{"compound": "hydrogen interstitial near the interface between orthorhombic HfO2(100) and amorphous SiO2", "system": "4.0 Å into the orthorhombic HfO2 from interface 2, bonded to 1 O at charge +1, bonded to 3 Hf at charge -2", "method": "hybrid DFT (HSE06)", "remark": "one site in one model; a metastable level; the H stays a proton, with its electrons on the stack's own atoms; this method missed its lab check; includes rebonding", "ε_vert(-1 → 0) − E_VBM(orthorhombic HfO2) [eV]": 0.52, "reorganization energy in the final charge state, q = -1 → 0 [eV]": 1.83, "ΔQ = (Σ mi ΔR_i²)^½ between charge states 0 and -1 [amu^½ Å]": 6.8}